Computed values

Task: estimate the rev-vdW-DF2 result for the transition state for diffusion of P into the Al/Sc-terminated Al3Sc(111) surface (1.1 P atoms/nm², between its most stable site up to 2.15 Å deep and that 2.15 to 4.3 Å deep) (remark: the saddle leads to a state with a displaced host atom).
Answer: perpendicular height of phosphorus measured from the outermost atoms of the clean surface -3.75 angstrom, nearest-neighbor P–Al distance 2.29 angstrom, nearest-neighbor P–Sc distance 2.66 angstrom and QTAIM charge of P -2.39 e

Task: estimate the rev-vdW-DF2 result for atomic phosphorus incorporated interstitially just below the (110)-oriented Nb surface (1.6 P atoms/nm², lowest-energy site 2.15–4.3 Å below the surface).
Answer: perpendicular height of phosphorus measured from the outermost atoms of the clean surface -3.32 angstrom, nearest-neighbor P–Nb distance 2.28 angstrom and QTAIM charge of P -1.41 e